Calculated properties

When TlPaO4 [P4/nbm] is calculated with PBEsol, harmonic, the lowest optical phonon at Γ (negative if imaginary) by PBEsol is 49 cm⁻¹, the highest phonon at Γ without the LO shift by PBEsol is 613 cm⁻¹, the lowest phonon among the waves that double the cell (negative if imaginary) by PBEsol is -20 cm⁻¹, the most imaginary phonon (negative, or 0 if there is none) by PBEsol is -20 cm⁻¹ and the top of the phonon spectrum by PBEsol is 613 cm⁻¹.
When BaRe2P2 [I4/mmm] is calculated with PBEsol, harmonic, the lowest optical phonon at Γ (negative if imaginary) by PBEsol is 77 cm⁻¹, the highest phonon at Γ without the LO shift by PBEsol is 364 cm⁻¹, the lowest phonon among the waves that double the cell (negative if imaginary) by PBEsol is 39 cm⁻¹, the most imaginary phonon (negative, or 0 if there is none) by PBEsol is 0 cm⁻¹, the top of the phonon spectrum by PBEsol is 374 cm⁻¹ and the mean phonon frequency by PBEsol is 197 cm⁻¹.
When ScNbOs2 [Fm-3m] is calculated with PBEsol, harmonic, the lowest optical phonon at Γ (negative if imaginary) by PBEsol is 171 cm⁻¹, the highest phonon at Γ without the LO shift by PBEsol is 293 cm⁻¹, the lowest phonon among the waves that double the cell (negative if imaginary) by PBEsol is 121 cm⁻¹, the most imaginary phonon (negative, or 0 if there is none) by PBEsol is 0 cm⁻¹, the top of the phonon spectrum by PBEsol is 351 cm⁻¹ and the mean phonon frequency by PBEsol is 191 cm⁻¹.
We ran PBEsol, harmonic on La2NiN [Cmcm] and found that its lowest optical phonon at Γ (negative if imaginary) by PBEsol is 59 cm⁻¹, its highest phonon at Γ without the LO shift by PBEsol is 338 cm⁻¹, its lowest phonon among the waves that double the cell (negative if imaginary) by PBEsol is 29 cm⁻¹, its most imaginary phonon (negative, or 0 if there is none) by PBEsol is 0 cm⁻¹, its top of the phonon spectrum by PBEsol is 364 cm⁻¹ and its mean phonon frequency by PBEsol is 154 cm⁻¹.